Simulation summary

r2SCAN predicts that a trigonal U2SbN2(11-20) slab (P-3m1) (3.8 Å slab) has a N(E) within ~0.2 eV of E_F of 0.882 states/eV per atom, a spin polarisation in the vicinity of the Fermi level of 89.66 % and a largest single-site spin moment (m_max) of 1.340 Bohr magnetons.
PBEsol predicts that monoclinic TiV6Mn2 (C2/m) has a lowest optical phonon frequency at Γ (imaginary shown as negative) of 100.8 cm-1.
r2SCAN gives orthorhombic ZrCuGaS3 (Cmcm) an a of 3.700 Å, a unit-cell edge length b of 13.20 Å and a c lattice constant of 9.758 Å.
SG4 predicts that a tetragonal BaPd2Ag4(100) slab (I4/mmm) (3.5 Å slab) (remark: doubtful: it includes the strain energy of another functional's geometry) has a surface energy γ of 1.18 J/m2.
PBEsol predicts that K substituting for Sr in SrCa7 (Fm-3m) (1 in 4) has a N(E) within ~0.4 eV of E_F of 1.222 states/eV per atom.
PBEsol+SOC gives P(Se) in tetragonal MgZn2SSe2 (I-4m2) (1 out of 10) a cell spin magnetic moment of 0.997 Bohr magnetons, a largest single-site spin moment (m_max) of 0.265 Bohr magnetons and a maximum absolute m_orb over all atomic sites of 0.004 Bohr magnetons.
PET-OMAD-S+D3(BJ) (machine-learned potential) gives monoclinic Cs2CaZn2S4 (C2/m) a polycrystalline shear modulus in the Voigt-Reuss-Hill approximation of 23.08 GPa, a Hill Young's modulus E_H of 57.63 GPa, a Poisson's ratio (Hill) of 0.249, a polycrystalline P-wave velocity of 3.999 km s⁻¹, a speed of sound (shear waves, polycrystal) of 2.313 km s⁻¹ and a θ_D from elastic constants of 264.4 K.
vdW-DF2 predicts that Ge(Fe) in L12 Fe3Pt (Pm-3m) (1 out of 24) (remark: doubtful: it includes the strain energy of another functional's geometry) has a substitution energy of 0.44 eV.
PBEsol gives monoclinic dicesium plutonyl tetrachloride (Cs2PuO2Cl4) (C2/m) a calculated E_g of 0.19 eV.
r2SCAN-L predicts that tetragonal Sc5Pd4Au (P4/mmm) has a N(E) within ~0.4 eV of E_F of 0.744 states/eV per atom.
r2SCAN predicts that the (110) surface of InGaBi2 (I-42d) (4.6 Å film) has a calculated E_g of 0.88 eV.
mBEEF gives fluorite americium(IV) oxide (remark: doubtful) a N(E) within ~0.4 eV of E_F of 0.826 states/eV per atom and a spin polarisation in the vicinity of the Fermi level of 100 %.